* Fe5Pb (No. 123): PBEsol average volume per atom 13.4 Å³/atom
* Cs6OSe2 (No. 164), at 1.5 GPa: LDA average volume per atom 32.2 Å³/atom